Computed values

amorphous SiO2 with 4.1 OH per nm², (2,4-dimethylpentadienyl)(ethylcyclopentadienyl)ruthenium adsorbed on a full inhibitor layer of bis(dimethylamino)dimethylsilane (bound by SiMe2(NMe2)2 + H* → SiC4H12N* + C2H7N; 2.1 per nm²), less one molecule per cell,, 1.45 nm² cell / rev-vdW-DF2//r2SCAN+rVV10 (remark: not checked against measurements; one patch of a glass that a learned potential made; the reference layer relaxed to a lower form; the slab has a lower form) / molecular ΔE<sub>ads</sub> (negative for binding): -0.80 eV
clean W(110), H2O adsorbed on a full inhibitor layer of trimethoxy(propyl)silane (bound by Si(nPr)(OMe)3 → SiC5H13O2* + CH2O* + ½ H2; 2.0 per nm²), 1.48 nm² periodic slab model / RPBE//r2SCAN+rVV10 (remark: r2SCAN+rVV10 missed its lab check on layers' densities and losses; the reference surface relaxed to a lower form) / molecular ΔE<sub>ads</sub> (negative for binding): 0.23 eV
clean Ru(0001), methoxo(methyl)bis(methylcyclopentadienyl)hafnium adsorbed on a full inhibitor layer of trimethoxy(propyl)silane (bound by Si(nPr)(OMe)3 → SiC6H15O3* + ½ H2; 1.9 per nm²), less one molecule per cell,, 1.57 nm² periodic slab model / rev-vdW-DF2//r2SCAN+rVV10 (remark: not checked against measurements) / molecular ΔE<sub>ads</sub> (negative for binding): -1.41 eV
a-Al<sub>2</sub>O<sub>3</sub> slab with 7.2 surface OH per nm², H2 adsorbed on a full inhibitor layer of hexamethyldisilazane (bound by SiMe3(NHSiMe3) + H* → SiC3H9* + SiC3H11N; 2.7 per nm²), 1.11 nm² periodic slab model / ωB97M-V//r2SCAN+rVV10 (remark: r2SCAN+rVV10 missed its lab check on layers' densities and losses; one patch of a glass that a learned potential made; the slab has a lower form) / molecular ΔE<sub>ads</sub> (negative for binding): -0.07 eV
β-Si<sub>3</sub>N<sub>4</sub>(0001) with 6.0 OH/nm² and 6.0 NH/nm², tricarbonyl(2,3-dimethylbutadiene)ruthenium adsorbed, 1.50 nm² periodic slab model / r2SCAN+rVV10 (remark: not checked against measurements; the slab has a lower form) / molecular ΔE<sub>ads</sub> (negative for binding): -0.69 eV